{"formula": "Si dangling bond with two Ge back bonds and one O back bond near the interface between a HfO2/SiO2 stack and Si0.75Ge0.25(001) strained to the Si lattice constant", "case": "0.4 Å into the Si0.75Ge0.25 from interface 4, the lower (001) face of Si0.75Ge0.25 against SiO2, total charge 0, reaction: Si• + NH3 → Si-NH2 + H", "xc": "HSE", "remark": "one path at one site in one model; the bonds that change differ from those named; the end was held apart, and is no minimum; the released atom ends up bonded, not free; a doubtful saddle; no saddle lies above both ends; not checked against measurements", "reverse barrier [eV]": 0.00}
{"formula": "amorphous SiO2 surface with a coverage of 4.1 OH/nm²", "case": "etch step (*O)SiF3 + HCOOH(g) → *OH + SiF3(OCHO)(g) (HCOOH breaking the last Si-O back bond; once the site has reacted with 2 HF), Si site with initial Si-F bond lengths of 1.56, 1.57 and 1.57 Å and Si-O of 1.60 Å, cleavage of the 1.60 Å bond, 1.45 nm² surface cell", "xc": "HSE06-D3(BJ)//r2SCAN+rVV10 with a CCSD(T) cluster correction", "remark": "r2SCAN+rVV10 missed its lab check on barriers; a higher saddle may lie on the way; one patch of a glass that a learned potential made; one site of one small amorphous model; the saddle covers only a later part of the step; the saddle covers only part of the step; the surface is metastable, as it has a lower form", "reverse barrier (from the adsorbed products) [eV]": 0.16}
{"formula": "Si(111) capped by a monolayer of F, one on each topmost Si", "case": "etch step (*Si)2SiF2 → the surface without it + SiF2(g) (SiF2 leaving; once the site has reacted with 1 F2), surface unit cell of 1.15 nm²", "xc": "rev-vdW-DF2//r2SCAN+rVV10", "remark": "r2SCAN+rVV10 missed its lab check on barriers; a lower path may exist; an adsorbed atom starts beneath the surface; other bonds change too", "reverse barrier (from the adsorbed products) [eV]": 0.15, "overall barrier (largest rise from any state to a later one, desorption included) [eV]": 2.10}
{"formula": "regular Zn-O bond near the boundary between an amorphous SiO2 layer and its amorphous InGaZnO4 underlayer (model 2)", "case": "0.1 Å into the amorphous SiO2 from interface 1, total charge 0, reaction: Zn-O + H2O → Zn-OH + H-O", "xc": "r²SCAN", "remark": "one path at one site in one model; not checked against measurements", "reverse barrier [eV]": 0.66}
{"formula": "near-interface Ge dangling bond with two Si and one Ge back-bonds at SiO2 on strain-relaxed Si0.5Ge0.5(001)", "case": "0.9 Å into the Si0.5Ge0.5 from interface 1, total charge +1, reaction: Ge-H + H on an anion → bare Ge + H2", "xc": "HISS", "remark": "one path at one site in one model; the same calculation in HSE06 missed its lab check", "reverse barrier [eV]": 0.62}
{"formula": "otherwise H-covered Si(110)", "case": "reaction Ge2H6(g) → GeH3* + GeH3* (dissociative adsorption; GeH3 goes to the Si atom and GeH3 to the Ge atom) at two bonded surface atoms (bare Si and bare Ge), 1.25 nm² cell", "xc": "r2SCAN+rVV10", "remark": "this method missed its lab check on barriers; other bonds change too; the product isn't quite the equation's", "reverse barrier [eV]": 0.89}
{"formula": "bare Ge(100) with tilted surface dimers in a p(2×2) arrangement", "case": "etch step (*Ge)2(*GeCl)GeCl → (*Ge)2GeCl2 + *Ge (Cl moving from its neighbour; once the site has reacted with 1 Cl2), surface unit cell of 1.28 nm²", "xc": "RPBE//r2SCAN+rVV10", "remark": "r2SCAN+rVV10 missed its lab check on barriers; other bonds change too; the product isn't quite the equation's", "reverse barrier [eV]": 1.20}
{"formula": "regular In–O bond near the amorphous Al2O3/bixbyite In2O3(001) heterojunction", "case": "0.3 Å into the amorphous Al2O3 from interface 1, total charge 0, reaction: In-O + H2 → In-H + H-O", "xc": "HISS", "remark": "one path at one site in one model; the bonds that change differ from those named; the products have a lower arrangement; not checked against measurements", "reverse barrier [eV]": 0.78, "reaction energy (final less initial state) [eV]": -0.47}